DFT (LDA) gives the perovskite compound SrSnO₃ ((111) film at 0% biaxial strain, space group Pnma, pseudocubic axes a ≤ b ≤ c) (remark: the same calculation in r2SCAN+rVV10 missed its lab check; r2SCAN+rVV10 missed a lab check of how strain shifts anatase's soft mode) a soft-mode share of the ionic permittivity along b of 0.20 and a soft-mode share of the ionic permittivity along c of 0.20.

DFT (LDA) gives rock-salt MgO with 3 Be for Mg in 16 formula units (lowest arrangement found, stress-free, space group Cm, pseudocubic axes a ≤ b ≤ c) (remark: the same calculation in r2SCAN+rVV10 missed its lab check) a soft-mode share of the ionic permittivity along b of 0.13 and a soft-mode share of the ionic permittivity along c of 0.13.